When the reaction 4 TiF4(g) + 6 SiH2I2(g) → TiSi2(s) + 3 TiI4(g) + 4 SiF4(g) + 6 H2(g) is calculated with RPBE//rev-vdW-DF2 (remark: this method missed its lab check, putting depositions too far uphill), the electronic reaction energy is -3.09 eV, the reaction free energy with each gas at 1 bar (200 °C) is -3.73 eV, the reaction free energy with each gas at 1 bar (300 °C) is -3.85 eV and the reaction free energy with each gas at 1 bar (400 °C) is -3.98 eV.